We ran DD-RSH-CAM on O on P's site in GaAl3P4 (space group P-43m) (an ordered alloy) (remark: a charge may not be stable; this method missed its lab check on levels) and found that its photoluminescence linewidth at 300 K for recombination of a valence-band hole with the defect in charge state 0 is 0.42 eV. We ran DFT-HSE06 on a K dopant on an Al site in YAG (yttrium aluminum garnet) (lattice site of multiplicity 16 and Wyckoff letter a, bonded to 6 O, bond lengths averaging 1.92 Å) (remark: a lower state may be missing) and found that its emission FWHM at 300 K for electron capture in charge state -1 is 0.81 eV. When a Sr dopant on a Ga site in monoclinic GaAl₇N₈ (space group Cm, monoclinic) (alloy with an ordered atomic arrangement) is calculated with DFT-HSE06 (remark: a lower state may be missing; not checked against measurements), the emission FWHM at 300 K for electron capture in charge state 0 is 0.61 eV. When a Nb dopant on a Zr site in zircon-type ZrSiO₄ is calculated with DD-RSH-CAM (remark: this method missed its lab check on levels), the photoluminescence linewidth at 300 K for recombination of a valence-band hole with the defect in charge state 0 is 0.76 eV. We ran DD-RSH-CAM on an Ag dopant on a Ga site in luzonite Ga₃AlAs₄ (alloy with an ordered atomic arrangement) (remark: a charge may not be stable) and found that its emission FWHM at 300 K for electron capture in charge state -1 is 0.18 eV. We ran DFT-HSE06 on interstitial Ag in ceria (cerium(IV) oxide) (space group Fm3̄m, cubic) (remark: a lower state may be missing; a charge may not be stable; this method missed its lab check on levels) and found that its emission FWHM at 300 K for electron capture in charge state +2 is 0.53 eV. When a Ge dopant on a Se site in tetragonal MgZnSe₂ (space group P4̄m2, tetragonal) (alloy with an ordered atomic arrangement) is calculated with DFT-HSE06, the photoluminescence linewidth at 300 K for recombination of a valence-band hole with the defect in charge state -1 is 0.41 eV. When Ir on Al's site in InAl3As4 (space group P-43m) (an ordered alloy) is calculated with DFT-HSE06, the photoluminescence linewidth at 300 K for recombination of a valence-band hole with the defect in charge state -1 is 0.23 eV.